Simulation summary

1. CaCdPH (P63mc), -2% biaxial strain in the (0001) plane: HSE06 lattice constant a 4.164 Å, lattice constant c 10.00 Å, density 4.079 g/cm³, mean distance to the nearest neighbour 2.190 Å, shortest distance from P to its first shell of neighbours 2.549 Å, longest distance from P to its first shell of neighbours 2.549 Å